r2SCAN on HSE06 geometries predicts that Ga on In's site next to Mg on In's site in bixbyite In2O3 (space group Ia-3) (charge 0, spin 1/2, on the In site with 6 O at a mean 2.18 Å and the In site with 6 O at a mean 2.19 Å, about C1 symmetry, nucleus: In with 5 O at 2.11 to 2.20 Å, 2.57 Å from the atom with the most spin) (remark: a lower, rearranged state exists; the isotropic part lacks core polarization) has a Fermi contact hyperfine parameter a of ¹¹⁵In of -189 MHz and an axial component of the ¹¹⁵In hyperfine tensor, (A∥ − a_iso)/2 of 1.12 MHz. PBEsol on HSE06 geometries gives In(Ga)–Fe(Ga) in β-Ga2O3 (charge 0, spin 5/2, on the Ga site with 6 O at a mean 2.00 Å and the Ga site with 6 O at a mean 2.00 Å, about C1 symmetry, nucleus: In with 6 O at 2.08 to 2.19 Å, part of the defect, 3.1 Å from the atom with the most spin) (remark: the isotropic part lacks core polarization) a Fermi contact hyperfine parameter a of ¹¹⁵In of 13.2 MHz and an axial component of the ¹¹⁵In hyperfine tensor, (A∥ − a_iso)/2 of 0.73 MHz.